First-principles data

SrSnP2O8 (space group No. 12), Ti substitutional on P (Ti_P), 1 in 6
functional: HISS
calculated gap between filled and empty levels: 3.792 eV
net spin moment of the cell: 1 μB
largest spin moment on one atom: 0.826 μB

ordered SnSe0.25Te0.75 (space group No. 65)
functional: HSE
calculated gap between filled and empty levels: 0.000 eV

Cu2ZnSnO4 (space group C2/m), neutral Zn vacancy, 32-atom cell
functional: DD-RSH-CAM
calculated gap between filled and empty levels: 0.987 eV
net spin moment of the cell: 2 μB
largest spin moment on one atom: 0.656 μB

BeHg5Te6 (space group No. 8), Ag substitutional on Hg (Ag_Hg) (site 1 of 3), 1 in 15
functional: r²SCAN
calculated gap between filled and empty levels: 0.000 eV

TiIrCoGe (space group No. 119), neutral Ti-on-Ge antisite (Ti_Ge), 32-atom cell
functional: GGA-PBEsol
remark: doubtful: the moment doesn't fit the electron count, so bands are partly filled on this k-mesh
calculated gap between filled and empty levels: 0.000 eV

TiSn3S5Se3 (space group No. 6), Bi substitutional on S (Bi_S) (site 1 of 5), 20% Bi
functional: vdW-DF-cx
calculated gap between filled and empty levels: 0.000 eV

delafossite CuGaO2 (space group No. 166), Rh substitutional on Cu (Rh_Cu), 14.3% Rh
functional: ωB97X
calculated gap between filled and empty levels: 5.941 eV
net spin moment of the cell: 0.000 μB
largest spin moment on one atom: 0.000 μB

MoO2Cl2 (space group No. 9), neutral Cl vacancy defect (v_Cl) (site 2 of 2), 30-atom cell
functional: HSE
calculated gap between filled and empty levels: 1.581 eV
net spin moment of the cell: 1 μB

stannite-type Cu2CdSnSe4
functional: HSE
calculated gap between filled and empty levels: 0.633 eV

Al7P4As3 (space group No. 1), neutral P vacancy defect (v_P) (site 2 of 2), 28-atom cell
functional: revM06
calculated gap between filled and empty levels: 1.554 eV
net spin moment of the cell: 1 μB
largest spin moment on one atom: 0.068 μB

Rb2Pt3S4 (space group No. 69), neutral H at an interstitial site (H_i), 36-atom cell
functional: HSE
calculated gap between filled and empty levels: 1.125 eV
net spin moment of the cell: 1 μB
largest spin moment on one atom: 0.315 μB

Ga6PSb5 (space group No. 156), neutral interstitial Sb (Sb_i), 36-atom cell
functional: GGA-PBEsol
calculated gap between filled and empty levels: 0.000 eV